Calculated properties

r2SCAN on HSE06 geometries predicts that a nearest-neighbor Ti$_\text{Si}$–C$_\text{i}$ pair in 4H-silicon carbide (4H polytype, charge -1, spin 1/2, on the quasi-cubic site of Si, about Cs symmetry, nucleus: C with 1 C at 1.38 Å, 1 Si at 1.71 Å and 1 Ti at 1.91 Å, part of the defect and with the most spin) (remark: in a test radical the isotropic part was over 25% off the all-electron value) has an isotropic ¹³C hyperfine coupling constant of 84.7 MHz and a ¹³C anisotropic hyperfine parameter b (A∥ = a + 2b) of 47.9 MHz.